Computed values

PBEsol + transition-state theory with r2SCAN vibrations run on ZrSi (No. 63), stoichiometric compound (remark: the same calculation in r2SCAN missed its lab check on diffusion in compounds; a lower path may exist) finished: E_a(D_f.u., ∥ a, 300 °C) for net transport of whole formula units, non-tracer = 5.84 eV, log10[D_f.u. (cm² s⁻¹)] for net mass transport, not tracer diffusion, at 100 °C, ∥ a = -78.7, log10[D_f.u. (cm² s⁻¹)] for net mass transport, not tracer diffusion, at 300 °C, ∥ a = -51.1, log10[D_f.u. (cm² s⁻¹)] for net mass transport, not tracer diffusion, at 400 °C, ∥ a = -43.5
PBEsol + transition-state theory with r2SCAN vibrations run on TiSi2 (No. 63), Ti excess of 0.2 at.% (remark: the same calculation in r2SCAN missed its lab check on diffusion in compounds; leaves out a mechanism that could be faster; a lower path may exist) finished: Arrhenius activation energy of the c-axis mass-transport diffusion coefficient of complete formula units (not a tracer coefficient) at 300 °C = 5.14 eV, lg(D_∥c/(cm²/s)) for net, non-tracer transport of complete formula units, T = 100 °C = -66.7, lg(D_∥c/(cm²/s)) for net, non-tracer transport of complete formula units, T = 300 °C = -42.5, lg(D_∥c/(cm²/s)) for net, non-tracer transport of complete formula units, T = 400 °C = -35.8